First-principles data

crystal	case	functional	remark	reaction enthalpy at 298 K [eV]
reaction Cu(hfac)2(g) + 7 N2O(g) → Cu(s) + 5/2 CF4(g) + 7/2 CO2(g) + 4 CO(g) + 7 N2(g) + 2 HF(g)	hfac: hexafluoroacetylacetonate	ωB97M(2) with measured sublimation enthalpies	the same calculation in ωB97M-V missed its lab check	-22.19
reaction Ir(hfac)(CO)2(g) + NH3(g) → Ir(s) + 2 CF3CHO(g) + HCN(g) + 2 CO(g) + 1/2 H2(g)	hfac: hexafluoroacetylacetonate	ωB97M-V with measured sublimation enthalpies	this method missed its lab check	3.01
reaction Rh(MeCp)(chd)(g) + 15/2 H2(g) → Rh(s) + C6H6(g) + 6 CH4(g)	chd: 1,3-cyclohexadiene	CCSD(T) with measured sublimation enthalpies	-	-5.91
reaction Ru(PhEt)(chd)(g) + 1/2 O2(g) → Ru(s) + PhEt(g) + C6H6(g) + H2O(g)	PhEt: ethylbenzene, chd: 1,3-cyclohexadiene	ωB97M-V with measured sublimation enthalpies	this method missed its lab check	-3.84
reaction Ni(iPr-dad)2(g) + 10 CH3CH(CH3)OH(g) → Ni(s) + 10 CH3C(CH3)O(g) + 4 HCN(g) + 12 CH4(g)	iPr-dad: 1,4-diisopropyl-1,4-diazabutadiene	ωB97M(2) with measured sublimation enthalpies	the same calculation in ωB97M-V missed its lab check	2.07
reaction 5 TiCpCl3(g) + 7 SiH3CH3(g) → Ti5Si3(s) + 5 CpH(g) + 7/2 C2H4(g) + 4 SiH3Cl(g) + 11 HCl(g)	-	CCSD(T) with measured sublimation enthalpies and rev-vdW-DF2's formation energy of the solid	-	18.92
reaction TiCpCl3(g) + 7/2 SiH3N(CH3)2(g) → TiSi2(s) + CpH(g) + 7/2 CH3NCH2(g) + 3/2 SiCl2(g) + 13/2 H2(g)	-	ωB97M(2) with measured sublimation enthalpies and rev-vdW-DF2's formation energy of the solid	the same calculation in ωB97M-V missed its lab check	7.33
reaction RuCl2(CO)3(g) + 5/2 AlH(CH3)2(g) → RuAl(s) + 5/4 Al(CH3)2Cl(g) + 1/4 AlCl3(g) + 3 CO(g) + 5/2 CH4(g)	-	ωB97M-V with measured sublimation enthalpies and rev-vdW-DF2's formation energy of the solid	this method missed its lab check	-5.39
the reaction Sc(MeCp)3(g) + SiH2Cl2(g) → ScSi(s) + 3 cyclo[C(CH2)CHCHCHCH](g) + 3/2 H2(g) + 2 HCl(g)	-	ωB97M(2) with measured sublimation enthalpies and rev-vdW-DF2's formation energy of the solid	the same calculation in ωB97M-V missed its lab check	7.00
reaction Co(CH2CHCH2)(CO)3(g) + 2 SiCl4(g) + 3 H2(g) → CoSi2(s) + 3/2 C2H2(g) + 3 CO(g) + 8 HCl(g)	-	ωB97M(2) with measured sublimation enthalpies and rev-vdW-DF2's formation energy of the solid	the same calculation in ωB97M-V missed its lab check	11.28
reaction Pt(CH3)3Cp(g) + CH3CH(CH3)OH(g) → Pt(s) + CH3C(CH3)O(g) + 4 C2H2(g) + 4 H2(g)	-	CCSD(T) with measured sublimation enthalpies	-	7.79
reaction Mo(C₆H₆)₂(gas) + 2 SiH₃CH₃(gas) ⟶ MoSi₂(solid) + 7 C₂H₂(gas) + 5 H₂(gas)	-	ωB97M(2) with measured sublimation enthalpies and rev-vdW-DF2's formation energy of the solid	the same calculation in ωB97M-V missed its lab check	13.48
reaction Ni(CH2CHCH2)Cp(g) + 3 SiH3N(CH3)2(g) → NiSi2(s) + CpH(g) + SiH3CH2CHCH2(g) + 3 HN(CH3)2(g) + H2(g)	-	ωB97M(2) with measured sublimation enthalpies and rev-vdW-DF2's formation energy of the solid	the same calculation in ωB97M-V missed its lab check	0.20
growth of solid Mo₅Si₃ from vapor-phase reactants (5 MoOCl₄ + 13 SiH₄ → Mo₅Si₃ + 5 SiCl₄↑ + 5 SiO↑ + 26 H₂↑)	-	ωB97M(2) with measured sublimation enthalpies and rev-vdW-DF2's formation energy of the solid	the same calculation in ωB97M-V missed its lab check	-15.18
reaction Ni(EtCp)2(g) + Al(CH3)3(g) + 1/2 H2(g) → NiAl(s) + 2 cyclo[C(CHCH3)CHCHCHCH](g) + 3 CH4(g)	-	ωB97M-V with measured sublimation enthalpies and rev-vdW-DF2's formation energy of the solid	this method missed its lab check	-1.40
reaction 2 Ni(PF3)4(g) + 3/2 [Al(N(CH3)2)3]2(g) → Ni2Al3(s) + 8 PF3(g) + 9 CH3NCH2(g) + 9/2 H2(g)	-	ωB97M-V with measured sublimation enthalpies and rev-vdW-DF2's formation energy of the solid	this method missed its lab check	14.87